Relaxed structures from a DFT study of Ta substituting for Cu at the Σ5 (310)[001] symmetric tilt grain boundary in fcc Cu; one Ta atom per 0.20 nm² of boundary, pulled along its normal at 0 K with the lateral lattice held, 40-site bicrystal 3.6 Å across at its narrowest with boundaries 12 Å apart

They can include metastable forms, forms that only their symmetry keeps from distorting, and reference structures, such as a clean host or a free molecule. Many lattices were held, and may come from another functional. Learned potentials proposed many of the starting structures, and made any amorphous part.

A periodic cell (38 Cu and 2 Ta atoms), relaxed in RPBE with the lattice held, which leaves a tensile stress of 4.6 GPa along z:
40
Lattice="3.6801 0 0 0 5.8187 0 0 0 24.6656" pbc="T T T"
Cu 0.919 0.952 0.002
Ta 2.759 4.793 0.002
Cu 0.919 3.163 1.229
Cu 2.759 1.389 1.696
Cu 0.919 5.487 2.2
Cu 2.759 3.784 2.872
Cu 0.918 1.998 3.517
Cu 2.759 0.273 4.085
Cu 0.918 4.363 4.663
Cu 2.758 2.616 5.281
Cu 0.918 0.865 5.875
Cu 2.758 4.947 6.463
Cu 0.919 3.196 7.058
Cu 2.758 1.449 7.675
Cu 0.918 5.54 8.253
Cu 2.758 3.814 8.822
Cu 0.918 2.028 9.466
Cu 2.759 0.325 10.137
Cu 0.918 4.422 10.642
Cu 2.759 2.648 11.109
Ta 0.918 1.02 12.336
Cu 2.758 4.86 12.335
Cu 2.759 2.649 13.562
Cu 0.919 4.423 14.028
Cu 2.758 0.325 14.533
Cu 0.918 2.028 15.204
Cu 2.759 3.814 15.85
Cu 0.918 5.54 16.418
Cu 2.759 1.449 16.996
Cu 0.918 3.196 17.613
Cu 2.759 4.947 18.208
Cu 0.919 0.865 18.795
Cu 2.759 2.617 19.39
Cu 0.919 4.364 20.007
Cu 2.758 0.272 20.585
Cu 0.919 1.999 21.154
Cu 2.759 3.784 21.798
Cu 0.919 5.487 22.471
Cu 2.759 1.389 22.975
Cu 0.919 3.163 23.442

A periodic cell (38 Cu and 2 Ta atoms), relaxed in RPBE with the lattice held, which leaves a tensile stress of 8.5 GPa along z:
40
Lattice="3.6801 0 0 0 5.8187 0 0 0 25.384" pbc="T T T"
Cu 0.923 0.924 -0.001
Cu 0.923 3.136 1.248
Cu 2.763 1.353 1.75
Cu 0.923 5.458 2.244
Cu 2.763 3.758 2.947
Cu 0.922 1.981 3.61
Cu 2.762 0.253 4.199
Cu 0.923 4.35 4.799
Cu 2.763 2.609 5.427
Cu 0.922 0.862 6.039
Cu 2.762 4.947 6.651
Cu 0.922 3.199 7.264
Cu 2.763 1.459 7.891
Cu 0.923 5.556 8.491
Cu 2.763 3.828 9.08
Cu 0.923 2.051 9.744
Cu 2.763 0.351 10.447
Cu 0.923 4.456 10.94
Cu 2.762 2.675 11.442
Ta 0.923 1.043 12.691
Cu 2.763 4.885 12.692
Cu 2.763 2.674 13.941
Cu 0.923 4.456 14.442
Cu 2.763 0.351 14.936
Cu 0.923 2.051 15.639
Cu 2.762 3.828 16.302
Cu 0.922 5.556 16.891
Cu 2.763 1.46 17.491
Cu 0.923 3.2 18.118
Cu 2.763 4.947 18.731
Cu 0.923 0.862 19.343
Cu 2.763 2.609 19.955
Cu 0.923 4.35 20.583
Cu 2.763 0.253 21.183
Cu 0.923 1.981 21.772
Cu 2.763 3.758 22.436
Cu 0.923 5.457 23.139
Cu 2.763 1.352 23.632
Cu 0.923 3.134 24.133
Ta 2.763 4.767 25.381

A periodic cell (38 Cu and 2 Ta atoms), relaxed in RPBE with the lattice held, which leaves a tensile stress of 11.6 GPa along z:
40
Lattice="3.6801 0 0 0 5.8187 0 0 0 26.1024" pbc="T T T"
Cu 0.92 0.926 -0.001
Ta 2.76 4.771 0.001
Cu 0.92 3.134 1.272
Cu 2.76 1.345 1.804
Cu 0.92 5.454 2.287
Cu 2.76 3.753 3.024
Cu 0.92 1.98 3.707
Cu 2.76 0.249 4.314
Cu 0.92 4.347 4.941
Cu 2.76 2.61 5.575
Cu 0.92 0.864 6.208
Cu 2.76 4.95 6.843
Cu 0.92 3.203 7.475
Cu 2.76 1.466 8.111
Cu 0.92 5.564 8.737
Cu 2.76 3.834 9.344
Cu 0.92 2.061 10.027
Cu 2.76 0.36 10.762
Cu 0.92 4.468 11.247
Cu 2.761 2.679 11.779
Ta 0.921 1.044 13.052
Cu 2.761 4.889 13.051
Cu 2.76 2.68 14.323
Cu 0.92 4.469 14.855
Cu 2.76 0.36 15.338
Cu 0.92 2.061 16.075
Cu 2.76 3.834 16.758
Cu 0.92 5.565 17.365
Cu 2.76 1.467 17.991
Cu 0.92 3.204 18.626
Cu 2.76 4.95 19.259
Cu 0.92 0.864 19.894
Cu 2.76 2.61 20.527
Cu 0.92 4.347 21.161
Cu 2.76 0.249 21.788
Cu 0.92 1.98 22.395
Cu 2.76 3.753 23.077
Cu 0.92 5.454 23.814
Cu 2.76 1.346 24.298
Cu 0.92 3.136 24.83

A periodic cell (38 Cu and 2 Ta atoms), relaxed in RPBE with the lattice held, which leaves a tensile stress of 13.9 GPa along z:
40
Lattice="3.6801 0 0 0 5.8187 0 0 0 26.8208" pbc="T T T"
Ta 2.757 4.798 -0.001
Cu 0.917 3.157 1.29
Cu 2.757 1.361 1.852
Cu 0.917 5.47 2.322
Cu 2.757 3.767 3.097
Cu 0.917 1.994 3.799
Cu 2.757 0.258 4.424
Cu 0.917 4.353 5.082
Cu 2.757 2.615 5.72
Cu 0.917 0.868 6.373
Cu 2.757 4.951 7.032
Cu 0.918 3.204 7.685
Cu 2.758 1.466 8.323
Cu 0.918 5.561 8.982
Cu 2.757 3.825 9.607
Cu 0.918 2.052 10.308
Cu 2.758 0.349 11.084
Cu 0.918 4.457 11.554
Cu 2.758 2.66 12.116
Ta 0.918 1.021 13.409
Cu 2.758 4.866 13.408
Cu 2.758 2.662 14.701
Cu 0.918 4.458 15.262
Cu 2.758 0.35 15.732
Cu 0.918 2.052 16.508
Cu 2.757 3.826 17.208
Cu 0.917 5.562 17.834
Cu 2.757 1.467 18.493
Cu 0.917 3.205 19.13
Cu 2.758 4.952 19.783
Cu 0.918 0.869 20.443
Cu 2.757 2.616 21.096
Cu 0.918 4.353 21.734
Cu 2.757 0.259 22.392
Cu 0.917 1.994 23.018
Cu 2.757 3.767 23.717
Cu 0.918 5.471 24.493
Cu 2.758 1.362 24.964
Cu 0.917 3.159 25.525
Cu 0.918 0.953 26.817

A periodic cell (38 Cu and 2 Ta atoms), relaxed in RPBE with the lattice held, which leaves a tensile stress of 15.5 GPa along z:
40
Lattice="3.6801 0 0 0 5.8187 0 0 0 27.5393" pbc="T T T"
Cu 0.915 3.203 1.306
Cu 2.755 1.402 1.895
Cu 0.915 5.508 2.35
Cu 2.755 3.799 3.168
Cu 0.915 2.022 3.886
Cu 2.755 0.278 4.531
Cu 0.915 4.364 5.225
Cu 2.755 2.623 5.864
Cu 0.915 0.871 6.538
Cu 2.755 4.948 7.223
Cu 0.915 3.197 7.896
Cu 2.756 1.456 8.534
Cu 0.916 5.54 9.229
Cu 2.755 3.796 9.875
Cu 0.916 2.017 10.597
Cu 2.756 0.31 11.416
Cu 0.916 4.416 11.868
Cu 2.756 2.616 12.455
Ta 0.917 0.971 13.754
Cu 2.756 4.815 13.769
Cu 2.757 2.608 15.075
Cu 0.917 4.412 15.666
Cu 2.757 0.307 16.122
Cu 0.917 2.018 16.942
Cu 2.757 3.795 17.657
Cu 0.917 5.538 18.302
Cu 2.757 1.453 18.996
Cu 0.917 3.195 19.636
Cu 2.758 4.946 20.309
Cu 0.918 0.868 20.993
Cu 2.757 2.619 21.666
Cu 0.917 4.361 22.305
Cu 2.757 0.276 22.999
Cu 0.917 2.02 23.645
Cu 2.757 3.798 24.363
Cu 0.916 5.506 25.183
Cu 2.757 1.4 25.637
Cu 0.916 3.202 26.226
Cu 0.916 1 27.535
Ta 2.756 4.845 27.536

A periodic cell (38 Cu and 2 Ta atoms), relaxed in RPBE with the lattice held, which leaves a tensile stress of 16.7 GPa along z:
40
Lattice="3.6801 0 0 0 5.8187 0 0 0 28.2577" pbc="T T T"
Cu 0.927 3.271 1.314
Cu 2.767 1.464 1.927
Cu 0.926 5.565 2.367
Cu 2.766 3.848 3.234
Cu 0.926 2.062 3.968
Cu 2.766 0.31 4.641
Cu 0.926 4.382 5.367
Cu 2.766 2.633 6.011
Cu 0.926 0.877 6.706
Cu 2.767 4.945 7.411
Cu 0.926 3.191 8.102
Cu 2.766 1.444 8.744
Cu 0.926 5.515 9.471
Cu 2.767 3.758 10.147
Cu 0.926 1.972 10.889
Cu 2.767 0.259 11.755
Cu 0.926 4.361 12.186
Cu 2.766 2.556 12.799
Ta 0.927 0.911 14.116
Cu 2.766 4.752 14.123
Cu 2.767 2.551 15.445
Cu 0.925 4.359 16.056
Cu 2.767 0.258 16.493
Cu 0.926 1.974 17.362
Cu 2.766 3.761 18.1
Cu 0.926 5.515 18.776
Cu 2.766 1.444 19.5
Cu 0.926 3.191 20.144
Cu 2.766 4.946 20.833
Cu 0.925 0.877 21.541
Cu 2.766 2.633 22.232
Cu 0.925 4.381 22.874
Cu 2.766 0.31 23.603
Cu 0.925 2.065 24.274
Cu 2.766 3.851 25.018
Cu 0.926 5.564 25.882
Cu 2.765 1.462 26.315
Cu 0.925 3.266 26.927
Ta 2.766 4.912 28.241
Cu 0.926 1.069 28.253

A periodic cell (38 Cu and 2 Ta atoms), relaxed in RPBE with the lattice held, which leaves a tensile stress of 17.4 GPa along z:
40
Lattice="3.6801 0 0 0 5.8187 0 0 0 28.9761" pbc="T T T"
Ta 2.764 4.985 -0.001
Cu 0.924 3.338 1.322
Cu 2.763 1.538 1.952
Cu 0.923 5.634 2.348
Cu 2.763 3.919 3.271
Cu 0.923 2.115 4.046
Cu 2.763 0.346 4.773
Cu 0.923 4.399 5.52
Cu 2.763 2.646 6.165
Cu 0.923 0.885 6.873
Cu 2.763 4.944 7.596
Cu 0.923 3.183 8.304
Cu 2.763 1.43 8.95
Cu 0.923 5.483 9.697
Cu 2.763 3.713 10.424
Cu 0.924 1.91 11.195
Cu 2.765 0.194 12.122
Cu 0.925 4.288 12.516
Cu 2.765 2.486 13.148
Ta 0.925 0.843 14.479
Cu 2.765 4.68 14.483
Cu 2.765 2.486 15.814
Cu 0.925 4.287 16.449
Cu 2.766 0.195 16.844
Cu 0.926 1.911 17.769
Cu 2.766 3.713 18.537
Cu 0.925 5.482 19.261
Cu 2.766 1.428 20.007
Cu 0.926 3.182 20.655
Cu 2.766 4.943 21.361
Cu 0.925 0.883 22.087
Cu 2.765 2.645 22.794
Cu 0.925 4.399 23.442
Cu 2.765 0.345 24.187
Cu 0.925 2.112 24.911
Cu 2.764 3.914 25.674
Cu 0.924 5.634 26.597
Cu 2.764 1.541 27
Cu 0.923 3.345 27.633
Cu 0.923 1.148 28.962

A periodic cell (38 Cu and 2 Ta atoms), relaxed in RPBE with the lattice held, which leaves a tensile stress of 17.5 GPa along z:
40
Lattice="3.6801 0 0 0 5.8187 0 0 0 29.3353" pbc="T T T"
Cu 0.923 3.38 1.315
Cu 2.762 1.582 1.956
Cu 0.923 5.669 2.33
Cu 2.762 3.949 3.289
Cu 0.924 2.132 4.08
Cu 2.763 0.358 4.849
Cu 0.923 4.402 5.587
Cu 2.764 2.648 6.24
Cu 0.924 0.886 6.947
Cu 2.764 4.945 7.67
Cu 0.924 3.186 8.378
Cu 2.762 1.432 9.014
Cu 0.924 5.473 9.767
Cu 2.764 3.686 10.551
Cu 0.923 1.867 11.38
Cu 2.762 0.158 12.328
Cu 0.922 4.252 12.685
Cu 2.763 2.462 13.317
Ta 0.924 0.807 14.618
Cu 2.764 4.639 14.671
Cu 2.765 2.437 15.991
Cu 0.924 4.238 16.639
Cu 2.766 0.155 17.018
Cu 0.924 1.882 17.985
Cu 2.765 3.7 18.766
Cu 0.925 5.474 19.538
Cu 2.765 1.431 20.272
Cu 0.925 3.185 20.927
Cu 2.765 4.948 21.636
Cu 0.925 0.888 22.356
Cu 2.764 2.649 23.067
Cu 0.925 4.403 23.707
Cu 2.764 0.358 24.458
Cu 0.924 2.137 25.222
Cu 2.764 3.953 26.024
Cu 0.924 5.668 26.971
Cu 2.764 1.574 27.34
Cu 0.924 3.37 27.979
Cu 0.923 1.185 29.32
Ta 2.763 5.017 29.301
